## hydroxylated α-cristobalite SiO₂(101) (single silanols, 4.9 OH/nm²), band of the Si-O stretch of OH bonded to Si (mixed with the motion of the slab's own bonds; the higher in wavenumber of 2 such; one mode per cell) at the reacting site after the step O-HfCl3* + iPrOH → O-HfCl2(OiPr)* + HCl (earlier: HfCl4 binds at O-H and loses Cl as HCl), supercell cross-section 1.6 nm²
DFT (PBEsol) results
remark: not checked against measurements; another conformer than in r2SCAN+rVV10; the product may have lower forms
infrared intensity (per cell, field normal to the surface): 1.1 km/mol